Within LAK on r2SCAN geometries, a Zn atom (bonded to 4 O at 1.89 to 2.07 Å) in amorphous Ga-Zn mixed oxide with a molar Ga-to-Zn ratio of 1:1 (defect-free, quenched sample 7) (remark: such values missed their lab check; a learned potential made the glass) is found to have an electric quadrupole interaction constant C_Q(⁶⁷Zn) of 24.0 MHz.
A Zn atom (neighbours O at 1.90, 1.94 and 2.01 Å; H at 1.80 Å; nearest metal Zn at 2.83 Å; 1.8 Å from the defect) at an O vacancy holding one H (charge +1; as H on metal; the missing O was bonded to 1 In and 3 Zn; nearest metals In at 2.0 Å, Zn at 2.1 Å, Zn at 2.3 Å, Zn at 3.1 Å and Zn at 3.2 Å) in amorphous In-Zn oxide (In:Zn = 1:5) was studied in r2SCAN (remark: such values missed their lab check; a learned potential made the glass), where its electric quadrupole interaction constant C_Q(⁶⁷Zn) equals -22.9 MHz and its EFG asymmetry parameter η equals 0.46.
Within HSE06 on r2SCAN geometries, a Zn atom (bonded to 4 O; 3.29 Å from the defect) at an O vacancy with one H 2.3 Å away (charge -1; as H on metal; the missing O was bonded to 1 Ga and 3 Zn; the metals nearest to the vacant site are Zn at 1.3 Å, Ga at 1.5 Å, Zn at 2.0 Å, Zn at 2.4 Å and Zn at 3.5 Å) in amorphous Ga-Zn mixed oxide with a molar Ga-to-Zn ratio of 1:5 (remark: such values missed their lab check; a learned potential made the glass; metals trap two of the electrons, and in HSE06 such forms are almost never as stable as charge +1) is found to have an electric quadrupole interaction constant C_Q(⁶⁷Zn) of 13.5 MHz.
Within HSE06 on r2SCAN geometries, a Zn atom (bonded to 4 O; to 5 O without the defect; 2.66 Å from the defect) at an O vacancy (charge +2; the missing O was bonded to 1 Ga and 3 Zn; nearest metals Zn at 2.1 Å, Ga at 2.3 Å, Zn at 2.5 Å, Zn at 2.7 Å and Zn at 2.9 Å) in amorphous Ga-Zn mixed oxide with a molar Ga-to-Zn ratio of 1:2 (remark: such values missed their lab check; a learned potential made the glass; includes a lasting rearrangement of the glass; the sign means little, as η is near 1) is found to have an electric quadrupole interaction constant C_Q(⁶⁷Zn) of -25.5 MHz.